Relaxed structures from a DFT study of these cases:
- N on O's site with added H near the interface of amorphous SiO2 on β-Ga2O3(-201)
- N on O's site near the interface of amorphous SiO2 on β-Ga2O3(-201)

They can include metastable forms and reference structures, such as a clean host or a free molecule. Learned potentials proposed many of the starting structures, and made any amorphous part.

A periodic cell (Ga60HNO155Si33), relaxed in r2SCAN:
250
Lattice="10.5862 0 0 0.3246 10.5813 0 0 0 27.0751" pbc="T T T"
Ga 4.093 6.836 0.301
Ga 7.998 0.59 0.382
Ga 10.266 2.881 0.641
Ga 1.756 4.759 0.691
O 9.788 1.097 0.846
O 3.511 5.16 0.838
O 5.822 7.163 0.896
O 8.052 9.388 0.898
O 1.43 3.022 1.119
O 8.96 6.522 1.056
O 2.077 0.323 1.224
Ga 6.377 8.827 1.309
O 10.758 8.879 1.268
O 6.952 1.629 1.435
O 3.032 7.997 1.385
O 4.126 2.369 1.479
O 6.298 4.461 1.458
O 5.144 10.104 1.531
O 9.076 3.842 1.588
O 0.829 5.975 1.688
Ga 4.559 4.083 2.21
Ga 0.155 0.065 2.284
Ga 7.447 3.232 2.324
Ga 6.588 6.091 2.324
Ga 9.035 8.449 2.274
Ga 5.322 1.203 2.354
Ga 2.482 2.084 2.402
Ga 1.477 7.541 2.432
Ga 3.527 9.601 2.421
Ga 9.691 5.451 2.544
O 7.206 7.975 2.967
O 0.8 1.508 3.313
O 1.704 9.307 3.332
O 9.523 10.045 3.274
O 2.985 3.669 3.398
O 5.079 5.668 3.379
O 10.032 7.272 3.42
O 3.499 0.736 3.464
O 5.789 2.863 3.469
O 7.947 5.275 3.458
O 6.369 0.084 3.662
O 8.534 2.267 3.686
O 0.139 4.365 3.729
O 4.542 8.524 3.67
O 2.322 6.523 3.781
Ga 8.036 0.592 4.191
Ga 10.244 2.667 4.191
Ga 1.849 4.808 4.231
Ga 6.207 9.011 4.245
Ga 4.045 6.861 4.258
Ga 1.521 9.417 5.232
Ga 3.401 0.922 5.309
Ga 5.579 3.072 5.27
Ga 7.769 5.196 5.307
Ga 9.923 7.316 5.292
O 1.024 7.755 5.842
O 3.206 9.82 5.836
O 5.086 1.401 5.894
O 7.264 3.523 5.914
O 9.462 5.633 5.881
O 0.023 0.039 6.006
O 6.574 6.405 5.999
O 8.709 8.518 5.98
O 7.847 0.737 6.089
O 2.237 2.134 6.054
O 10.102 2.799 6.063
O 4.424 4.252 6.069
O 1.673 4.911 6.092
O 3.84 7.022 6.098
O 6.016 9.134 6.068
Ga 6.063 0.26 7.05
Ga 8.387 2.458 7.03
Ga 0.702 1.544 7.096
Ga 2.862 3.668 7.096
Ga 10.508 4.548 7.117
Ga 5.038 5.797 7.085
Ga 2.073 6.658 7.087
Ga 7.204 7.894 7.105
Ga 4.207 8.775 7.122
Ga 9.382 10.029 7.072
O 9.466 1.213 8.102
O 1.093 3.298 8.144
O 8.937 3.943 8.14
O 3.28 5.401 8.12
O 0.542 6.066 8.125
O 5.449 7.537 8.084
O 2.675 8.18 8.111
O 7.613 9.681 8.083
O 4.84 10.336 8.077
O 10.43 8.909 8.209
O 1.71 0.454 8.293
O 6.648 1.888 8.307
O 3.872 2.596 8.333
O 6.104 4.732 8.287
O 8.267 6.79 8.264
Ga 9.948 7.258 8.848
Ga 7.782 5.136 8.93
Ga 1.505 9.373 8.871
Ga 3.378 0.915 8.967
Ga 5.412 3.231 9.038
H 6.792 1.394 9.142
Ga 9.36 1.347 9.999
Ga 0.985 3.399 10.043
Ga 3.126 5.531 9.991
Ga 5.282 7.635 9.963
Ga 7.52 9.716 9.999
O 9.255 10.164 10.326
O 7.02 8.012 10.372
O 0.498 1.717 10.537
O 4.835 5.935 10.476
O 2.669 3.861 10.594
O 6.047 0.366 10.688
O 9.836 7.281 10.687
O 4.21 8.909 10.659
O 1.347 9.396 10.695
O 3.206 1.125 10.772
O 7.664 5.2 10.782
O 2.024 6.767 10.76
O 5.508 3.264 10.858
O 10.389 4.563 10.899
N 8.297 2.268 11.268
Ga 7.998 7.003 11.629
Ga 10.253 9.165 11.633
Ga 0.494 6.159 11.703
Ga 2.713 8.366 11.731
Ga 1.512 0.704 11.923
Ga 6.511 1.807 11.935
Ga 8.794 4.045 11.924
Ga 5.751 4.909 11.891
Ga 4.695 10.442 11.926
Ga 3.613 2.797 12.009
O 8.634 8.657 12.417
O 6.376 6.49 12.633
O 10.407 0.161 12.651
O 4.843 1.553 12.742
O 2.974 10.001 12.678
O 0.708 7.855 12.834
Ga 9.119 1.416 12.879
O 1.983 2.306 12.918
O 4.191 4.419 12.89
O 1.43 5.144 13.013
O 8.992 5.942 12.952
O 3.661 7.28 12.983
O 5.744 9.361 13.123
O 6.937 3.741 13.2
O 7.511 0.705 13.433
O 9.721 3.1 13.391
Ga 3.087 5.7 13.617
Ga 7.515 9.498 13.578
Ga 0.87 3.52 13.747
Ga 5.388 7.652 13.701
Si 8.44 6.563 14.43
O 7.412 7.843 14.538
Si 0.582 7.878 14.469
Si 6.995 3.882 14.845
O 1.693 6.843 15.047
O 0.9 9.372 14.955
O 9.804 7.221 15.056
O 7.817 5.261 15.194
O 4.82 7.271 15.382
O 7.67 2.559 15.52
O 5.517 3.982 15.55
O 0.789 4.174 15.467
O 9.263 0.363 15.641
O 3.169 5.166 15.698
Si 1.529 5.491 15.969
Si 0.497 10.434 16.1
O 1.149 1.146 16.292
Si 8.104 1.263 16.371
O 3.246 2.781 16.444
Si 4.191 4.087 16.439
Si 4.845 8.046 16.754
O 3.897 9.389 16.846
O 6.845 0.36 16.877
O 6.37 8.489 17.148
Si 2.108 2.01 17.301
O 0.947 5.962 17.375
O 0.539 9.548 17.443
O 8.889 1.72 17.705
O 4.48 4.56 17.97
O 4.234 7.137 17.971
Si 6.747 9.809 17.992
O 2.987 1.056 18.244
O 8.068 4.151 18.171
O 1.277 2.962 18.326
Si 3.805 10.119 18.303
O 9.129 6.436 18.691
Si 8.42 2.731 18.85
Si 4.857 5.917 18.81
O 6.458 6.147 18.814
Si 10.751 6.283 18.757
O 5.363 10.152 18.828
Si 1.008 9.207 18.951
O 7.998 9.547 19.004
Si 7.884 5.476 19.088
O 2.599 9.424 19.165
O 0.74 7.664 19.319
O 7.049 2.203 19.551
Si 0.594 3.452 19.722
O 0.519 5.066 19.742
O 10.562 10.108 19.84
O 9.684 2.842 19.85
O 4.284 5.921 20.326
Si 9.008 9.812 20.253
O 7.888 4.986 20.632
Si 6.938 1.561 21.045
O 8.113 0.47 21.099
O 1.374 3.06 21.061
O 5.495 0.874 21.294
O 9.09 8.571 21.298
O 3.311 10.288 21.726
Si 4.376 5.6 21.927
Si 7.288 4.362 22.005
O 3.536 2.307 22.149
O 7.316 2.744 22.076
Si 4.131 0.825 22.162
O 5.722 4.734 22.152
Si 2.326 3.342 22.33
O 3.017 4.803 22.333
O 0.874 8.796 22.535
Si 9.81 8.67 22.754
Si 2.154 9.785 22.813
O 4.5 6.884 22.914
O 8.255 4.931 23.16
O 1.174 0.592 23.289
O 9.272 10.023 23.492
O 9.299 7.363 23.57
O 4.526 0.535 23.704
O 1.476 3.097 23.719
O 3.048 9.198 24.022
Si 8.256 6.229 24.122
O 6.716 6.64 24.257
Si 0.926 1.723 24.391
Si 5.207 7.187 24.372
O 5.522 8.771 24.63
Si 4.393 9.897 24.641
O 9.935 1.607 24.76
Si 8.997 0.249 24.89
O 8.71 5.799 25.597
O 4.264 6.69 25.574
O 7.68 0.73 25.665
O 1.683 1.415 25.809
O 9.918 9.691 25.904
O 4.083 10.448 26.134
O 0.225 7.218 26.31
O 1.795 9.365 26.334
Si 2.259 0.155 26.667
O 10.702 4.62 26.71
Si 0.362 8.771 26.689
Si 9.777 6.028 26.762

A periodic cell (Ga60HNO155Si33, charge +2), relaxed in r2SCAN:
250
Lattice="10.5862 0 0 0.3246 10.5813 0 0 0 27.0751" pbc="T T T"
Ga 8.012 0.601 0.35
Ga 4.106 6.825 0.309
Ga 10.287 2.898 0.608
Ga 1.78 4.766 0.679
O 9.794 1.121 0.832
O 3.525 5.167 0.888
O 5.832 7.175 0.894
O 8.067 9.401 0.873
O 8.994 6.554 1.035
O 2.071 0.346 1.222
O 1.429 3.049 1.161
O 10.785 8.891 1.245
Ga 6.391 8.845 1.264
O 6.966 1.642 1.405
O 3.046 8.004 1.375
O 4.125 2.388 1.471
O 6.31 4.489 1.452
O 5.148 10.114 1.493
O 9.097 3.865 1.56
O 0.853 5.981 1.68
Ga 4.577 4.092 2.211
Ga 9.055 8.453 2.23
Ga 0.174 0.088 2.252
Ga 5.332 1.216 2.303
Ga 7.465 3.248 2.272
Ga 6.599 6.118 2.317
Ga 2.491 2.101 2.409
Ga 1.485 7.557 2.409
Ga 3.536 9.615 2.384
Ga 9.715 5.465 2.51
O 7.218 8.006 2.953
O 9.546 10.052 3.236
O 0.812 1.512 3.333
O 1.725 9.319 3.317
O 3.507 0.746 3.449
O 5.804 2.882 3.436
O 3.014 3.665 3.441
O 7.979 5.328 3.433
O 5.108 5.68 3.405
O 10.064 7.294 3.397
O 6.361 0.122 3.63
O 8.537 2.301 3.658
O 0.137 4.4 3.742
O 4.536 8.558 3.67
O 2.318 6.551 3.792
Ga 8.05 0.606 4.105
Ga 10.246 2.691 4.16
Ga 1.859 4.825 4.212
Ga 4.05 6.886 4.229
Ga 6.209 9.049 4.208
Ga 5.613 3.096 5.223
Ga 1.566 9.434 5.193
Ga 3.437 0.953 5.279
Ga 7.795 5.234 5.26
Ga 9.959 7.325 5.25
O 5.104 1.442 5.894
O 7.29 3.575 5.877
O 9.468 5.67 5.907
O 1.032 7.799 5.868
O 3.226 9.868 5.857
O 0.096 0.045 6.021
O 7.921 0.705 5.997
O 6.606 6.43 6.003
O 8.761 8.522 5.976
O 6.034 9.178 6.047
O 2.307 2.146 6.121
O 10.126 2.824 6.054
O 4.474 4.251 6.102
O 1.691 4.926 6.09
O 3.856 7.047 6.088
Ga 6.138 0.332 7.032
Ga 8.371 2.445 6.973
Ga 5.069 5.824 7.05
Ga 7.231 7.939 7.047
Ga 9.427 10.049 6.998
Ga 0.726 1.565 7.074
Ga 2.918 3.69 7.103
Ga 10.535 4.56 7.077
Ga 2.092 6.689 7.051
Ga 4.242 8.819 7.087
O 7.634 9.673 8.045
O 9.511 1.226 8.059
O 6.874 1.817 8.118
O 3.276 5.425 8.09
O 0.561 6.089 8.139
O 5.457 7.573 8.061
O 2.696 8.221 8.118
O 4.899 10.364 8.122
O 1.126 3.324 8.15
O 8.977 3.941 8.18
O 6.12 4.776 8.3
O 8.268 6.872 8.283
O 10.403 9.005 8.297
O 1.72 0.536 8.362
O 3.98 2.667 8.468
Ga 5.728 3.055 8.753
Ga 7.816 5.195 8.837
Ga 9.967 7.306 8.803
Ga 1.526 9.43 8.845
Ga 3.42 0.963 8.95
Ga 9.104 1.504 9.855
Ga 3.055 5.536 9.912
Ga 5.229 7.717 9.893
Ga 7.375 9.82 9.875
Ga 0.908 3.405 9.996
O 4.772 5.982 10.38
O 6.94 8.123 10.419
O 9.007 10.412 10.484
O 0.165 1.863 10.631
O 6.323 3.244 10.642
O 2.592 3.887 10.611
O 7.673 5.365 10.734
O 2.003 6.806 10.718
O 9.817 7.373 10.678
O 4.121 8.908 10.684
O 1.265 9.511 10.7
O 5.893 0.293 10.825
O 3.065 1.165 10.777
O 10.366 4.623 10.916
N 7.727 2.654 11.062
Ga 10.141 9.258 11.545
Ga 5.796 5.07 11.596
Ga 7.991 7.089 11.586
Ga 0.501 6.227 11.671
Ga 1.389 0.67 11.843
Ga 2.632 8.363 11.761
Ga 8.801 4.151 11.855
Ga 4.597 10.411 11.922
Ga 3.418 2.755 11.982
Ga 6.503 1.536 12.093
O 8.652 8.644 12.493
O 6.36 6.484 12.623
O 10.349 0.144 12.703
O 4.765 1.635 12.691
O 4.312 4.357 12.718
O 2.898 10.01 12.686
O 0.724 7.861 12.809
O 1.849 2.284 12.916
O 1.461 5.129 12.955
O 8.928 5.877 12.961
O 3.639 7.22 12.961
O 5.661 9.372 13.205
O 9.58 3.014 13.285
O 7.503 0.659 13.475
H 5.652 3.674 13.463
Ga 9.245 1.222 13.602
O 6.646 3.63 13.559
Ga 3.133 5.611 13.571
Ga 7.438 9.412 13.592
Ga 0.756 3.558 13.664
Ga 5.331 7.619 13.714
Si 8.423 6.538 14.438
Si 0.577 7.876 14.441
O 7.357 7.781 14.546
O 0.88 9.376 14.941
O 1.662 6.839 15.04
O 9.779 7.243 15.004
Si 6.98 3.904 15.171
O 7.867 5.25 15.285
O 0.659 4.197 15.371
O 4.779 7.216 15.394
O 9.353 0.54 15.532
O 3.108 5.093 15.617
O 7.707 2.549 15.675
O 5.527 4.036 15.858
Si 1.458 5.471 15.917
Si 0.567 10.423 16.113
O 1.216 1.105 16.326
Si 8.144 1.239 16.503
O 3.214 2.774 16.476
Si 4.085 4.115 16.562
Si 4.835 8.022 16.757
O 3.909 9.383 16.826
O 6.936 0.254 16.888
O 6.379 8.435 17.114
O 0.906 5.886 17.345
Si 2.136 1.974 17.377
O 0.426 9.554 17.436
O 8.985 1.615 17.802
O 4.232 7.167 18.008
Si 6.765 9.711 18.018
O 4.218 4.611 18.087
O 8.147 4.063 18.167
O 3.062 1.041 18.281
Si 3.814 10.08 18.307
O 1.262 2.911 18.358
O 6.412 5.99 18.724
Si 10.712 6.237 18.734
O 9.09 6.385 18.658
O 5.376 10.068 18.825
Si 8.487 2.675 18.925
Si 4.8 5.936 18.875
Si 0.955 9.188 18.945
O 8.002 9.446 19.024
Si 7.864 5.398 19.066
O 2.549 9.416 19.102
O 0.702 7.635 19.248
O 7.08 2.159 19.539
O 0.506 5.043 19.733
Si 0.626 3.435 19.775
O 10.531 10.082 19.849
O 9.727 2.8 19.938
Si 8.986 9.756 20.292
O 4.302 6.014 20.398
O 7.856 4.934 20.608
Si 6.904 1.538 21.044
O 8.044 0.408 21.108
O 1.469 3.064 21.068
O 5.426 0.921 21.211
O 9.108 8.515 21.318
O 3.278 10.32 21.72
Si 7.274 4.343 22.014
Si 4.386 5.63 21.993
O 7.297 2.722 22.065
Si 4.129 0.818 22.176
O 5.718 4.733 22.168
O 3.547 2.301 22.317
Si 2.348 3.357 22.395
O 3.029 4.821 22.373
O 0.886 8.802 22.548
Si 9.828 8.644 22.777
Si 2.16 9.793 22.839
O 4.526 6.908 22.973
O 8.255 4.928 23.142
O 1.194 0.593 23.352
O 9.262 10.001 23.478
O 4.661 0.41 23.642
O 9.332 7.337 23.591
O 1.42 3.13 23.729
O 3.088 9.192 24.014
Si 8.271 6.213 24.129
O 6.742 6.654 24.277
Si 0.878 1.754 24.404
Si 5.224 7.163 24.447
O 9.879 1.624 24.712
Si 4.417 9.892 24.663
O 5.496 8.729 24.831
Si 8.978 0.247 24.866
O 7.656 0.707 25.642
O 8.734 5.765 25.595
O 4.271 6.578 25.599
O 1.585 1.484 25.858
O 9.94 9.717 25.888
O 3.73 0.005 26.083
O 0.249 7.236 26.282
O 1.819 9.399 26.317
Si 2.236 0.216 26.654
O 0.155 4.633 26.694
Si 9.809 6.041 26.741
Si 0.387 8.789 26.663

A periodic cell (Ga60HNO155Si33, charge +2), relaxed in r2SCAN:
250
Lattice="10.5862 0 0 0.3246 10.5813 0 0 0 27.0751" pbc="T T T"
Ga 4.103 6.822 0.297
Ga 8.007 0.589 0.359
Ga 10.278 2.887 0.615
Ga 1.773 4.754 0.677
O 9.792 1.107 0.834
O 3.523 5.157 0.864
O 5.827 7.164 0.895
O 8.061 9.388 0.877
O 8.991 6.542 1.041
O 1.426 3.033 1.149
O 2.072 0.329 1.226
O 10.781 8.879 1.249
Ga 6.386 8.832 1.277
O 6.961 1.628 1.418
O 3.045 7.989 1.382
O 4.121 2.375 1.478
O 6.305 4.475 1.457
O 5.144 10.101 1.512
O 9.092 3.852 1.572
O 0.852 5.963 1.689
Ga 4.568 4.083 2.21
Ga 9.053 8.437 2.233
Ga 0.171 0.073 2.256
Ga 5.327 1.204 2.32
Ga 7.457 3.236 2.285
Ga 6.592 6.105 2.323
Ga 2.484 2.089 2.411
Ga 1.486 7.538 2.416
Ga 3.532 9.599 2.398
Ga 9.713 5.452 2.518
O 7.213 7.99 2.958
O 9.543 10.037 3.237
O 0.805 1.503 3.332
O 1.722 9.301 3.326
O 5.797 2.869 3.445
O 3.003 3.658 3.436
O 7.974 5.314 3.44
O 5.098 5.667 3.405
O 10.062 7.278 3.403
O 3.497 0.734 3.461
O 6.357 0.104 3.643
O 8.533 2.286 3.664
O 4.531 8.54 3.684
O 0.135 4.388 3.755
O 2.314 6.535 3.806
Ga 8.047 0.589 4.107
Ga 10.241 2.679 4.168
Ga 1.856 4.81 4.231
Ga 4.047 6.868 4.246
Ga 6.205 9.029 4.219
Ga 5.606 3.08 5.235
Ga 1.57 9.406 5.205
Ga 3.428 0.933 5.293
Ga 7.793 5.217 5.269
Ga 9.96 7.304 5.258
O 5.099 1.422 5.896
O 7.288 3.556 5.88
O 9.468 5.651 5.916
O 1.032 7.773 5.883
O 3.227 9.845 5.874
O 0.1 0.024 6.026
O 7.926 0.683 5.996
O 6.601 6.411 6.01
O 8.757 8.497 5.979
O 2.306 2.132 6.145
O 10.123 2.809 6.064
O 4.465 4.233 6.114
O 1.694 4.907 6.114
O 3.854 7.022 6.106
O 6.028 9.149 6.06
Ga 6.136 0.309 7.029
Ga 8.367 2.428 6.981
Ga 9.424 10.028 6.993
Ga 0.72 1.549 7.084
Ga 2.918 3.676 7.134
Ga 10.527 4.542 7.096
Ga 5.067 5.801 7.067
Ga 2.093 6.662 7.08
Ga 7.227 7.914 7.058
Ga 4.245 8.792 7.112
O 7.631 9.651 8.042
O 9.518 1.208 8.06
O 6.872 1.788 8.1
O 3.282 5.406 8.136
O 5.452 7.532 8.092
O 2.694 8.197 8.127
O 4.9 10.346 8.125
O 1.111 3.311 8.181
O 8.968 3.931 8.195
O 0.554 6.065 8.16
O 6.116 4.746 8.3
O 8.259 6.848 8.293
O 10.4 8.982 8.289
O 1.716 0.522 8.371
O 3.987 2.653 8.488
Ga 5.743 3.025 8.765
Ga 9.959 7.287 8.801
Ga 1.523 9.41 8.825
Ga 3.422 0.948 8.944
Ga 7.796 5.176 8.861
Ga 9.126 1.465 9.859
Ga 5.25 7.616 9.941
Ga 7.37 9.812 9.871
Ga 0.877 3.4 10.03
Ga 3.107 5.487 9.974
O 6.948 8.116 10.42
O 4.827 5.882 10.488
O 9.031 10.358 10.454
O 6.404 3.157 10.614
O 2.565 3.852 10.645
O 0.184 1.829 10.66
O 9.821 7.345 10.68
O 4.152 8.854 10.69
O 1.281 9.471 10.681
O 5.916 0.289 10.841
O 3.084 1.141 10.774
O 7.638 5.377 10.751
O 2.013 6.748 10.768
N 7.837 2.592 11.006
O 10.332 4.552 11.053
Ga 10.149 9.205 11.511
Ga 7.976 7.096 11.591
Ga 0.476 6.199 11.71
Ga 2.646 8.342 11.745
Ga 1.415 0.637 11.789
Ga 8.644 4.2 11.877
Ga 5.801 4.984 11.859
Ga 4.612 10.405 11.903
Ga 3.443 2.751 12.005
Ga 6.503 1.607 12.068
O 8.65 8.651 12.496
O 10.376 0.102 12.656
O 4.778 1.633 12.691
O 6.362 6.543 12.675
O 2.905 9.996 12.664
O 4.233 4.36 12.754
O 0.705 7.861 12.822
O 1.878 2.24 12.936
O 1.458 5.151 13.017
O 8.952 5.923 12.969
O 3.629 7.257 13.005
O 6.955 3.808 13.221
O 5.635 9.402 13.225
O 7.492 0.67 13.459
Ga 9.258 1.034 13.63
O 9.677 2.913 13.577
Ga 3.144 5.638 13.575
Ga 7.411 9.428 13.561
Ga 0.94 3.545 13.736
Ga 5.313 7.661 13.75
H 9.298 3.279 14.402
Si 8.399 6.593 14.433
Si 0.55 7.91 14.45
O 7.357 7.85 14.582
Si 6.92 3.959 14.865
O 0.825 9.427 14.938
O 9.762 7.264 15.027
O 1.641 6.911 15.09
O 7.809 5.281 15.226
O 0.645 4.236 15.402
O 4.782 7.238 15.429
O 9.308 0.555 15.539
O 7.672 2.615 15.492
O 5.452 4.011 15.534
O 3.083 5.137 15.583
Si 1.45 5.529 15.934
Si 0.542 10.46 16.131
O 1.168 1.167 16.317
Si 8.066 1.34 16.426
O 3.195 2.818 16.429
Si 4.118 4.134 16.431
Si 4.824 8.067 16.777
O 3.887 9.42 16.834
O 6.871 0.362 16.859
O 6.362 8.514 17.12
Si 2.119 2.036 17.352
O 0.915 5.91 17.375
O 0.437 9.587 17.448
O 8.923 1.75 17.701
O 4.389 4.637 17.936
O 4.22 7.203 18.022
Si 6.747 9.803 18.004
O 3.041 1.097 18.249
O 8.086 4.143 18.166
O 1.265 2.977 18.345
Si 3.803 10.14 18.304
O 9.107 6.438 18.679
Si 4.829 5.954 18.833
O 6.436 6.122 18.762
Si 10.725 6.28 18.762
O 5.364 10.152 18.819
Si 8.44 2.744 18.889
Si 0.965 9.23 18.961
O 8.003 9.547 18.991
Si 7.865 5.473 19.083
O 2.553 9.478 19.119
O 0.727 7.676 19.267
O 7.064 2.179 19.526
Si 0.603 3.47 19.766
O 0.502 5.08 19.759
O 10.531 10.129 19.846
O 9.7 2.836 19.879
O 4.28 5.935 20.344
Si 8.983 9.805 20.279
O 7.857 4.977 20.615
Si 6.905 1.564 21.04
O 8.057 0.45 21.11
O 1.41 3.071 21.073
O 5.442 0.918 21.233
O 9.096 8.552 21.293
O 3.286 10.317 21.713
Si 7.272 4.367 22.012
Si 4.37 5.617 21.958
O 7.303 2.749 22.052
Si 4.12 0.833 22.167
O 3.533 2.318 22.235
O 5.71 4.738 22.157
Si 2.327 3.36 22.376
O 3.008 4.824 22.353
O 0.878 8.809 22.524
Si 9.819 8.662 22.758
Si 2.154 9.798 22.824
O 4.511 6.905 22.928
O 8.256 4.936 23.144
O 1.183 0.601 23.321
O 9.266 10.017 23.474
O 9.315 7.353 23.565
O 4.598 0.479 23.666
O 1.437 3.122 23.733
O 3.07 9.202 24.011
Si 8.263 6.228 24.121
O 6.727 6.648 24.253
Si 0.896 1.743 24.405
Si 5.213 7.179 24.401
Si 4.406 9.9 24.649
O 9.9 1.616 24.737
O 5.51 8.752 24.727
Si 8.986 0.244 24.874
O 7.664 0.707 25.649
O 8.724 5.791 25.59
O 4.266 6.631 25.576
O 1.628 1.454 25.84
O 9.937 9.696 25.884
O 4.07 10.527 26.107
O 0.251 7.221 26.289
O 1.816 9.381 26.322
Si 2.248 0.188 26.661
O 10.724 4.623 26.697
Si 9.801 6.035 26.743
Si 0.384 8.776 26.668
